| formula | symmetry | case | functional | remark | formation energy [eV] |
|---|---|---|---|---|---|
| Ti3Co3GeSi2 | #157 | neutral Ti vacancy (V_{Ti}), 27-atom cell, μ_i = μ_i(pure element) | DFT-LDA | doubtful: it includes the strain energy of another functional's geometry | 3.41 |